crystal	symmetry	theory	result
AgIn(SeO4)2	C2/m	TASK	calculated energy difference ΔE_g between the smallest direct and fundamental band gaps in TASK 0.16 eV
hexagonal RaLa4Si3O13	P63	r2SCAN meta-GGA	density ρ 5.79 g/cc; formation energy with respect to competing phases -12 meV per atom; cohesive energy (E_coh) 6.76 eV atom⁻¹
monoclinic Ge3As2Te6	Cm	rev-vdW-DF2	magnetic moment per atom 0.0 μ_B/atom
rhombohedral SrCdSeS	R3m	r2SCAN with the gap of HSE06, with independent particles	maximum principal long-wavelength index of refraction 2.45; oscillator energy in the single-oscillator model of refractive index dispersion 6.1 eV